Simulation summary

At the rev-vdW-DF2//r2SCAN+rVV10 level, the reaction O-WF5* + H → O-WF4* + HF (ligand's removal by a hydrogen atom; following O-H* + WF6 → O-WF5* + HF; the grafted W is bonded to one O of the surface) on α-cristobalite SiO2(101) with 4.9 single silanols per nm² (1.63 nm² cell) (remark: not checked against measurements) shows an intrinsic activation energy (adsorbed state to transition state) of 0.25 eV, a transition-state energy relative to the separated reactants of 0.21 eV and a reverse activation barrier E_a,r with respect to the adsorbed products of 1.19 eV. According to r2SCAN+rVV10, the reaction SiHCl3(g) → SiCl3* + H* (dissociative adsorption) at neighbouring atoms of two dimers in one row (bare Si and bare Si) on Si(001)-(2×1) with all other surface sites capped by H (A = 2.36 nm² per surface cell) (remark: this method missed its lab check on barriers) has a ΔE‡ (from the adsorbed state) of 0.13 eV, a transition-state energy relative to the separated reactants of -0.23 eV, an E_a,rev of 2.42 eV and a ΔE‡_overall, largest rise from any state to a subsequent one of 0.13 eV.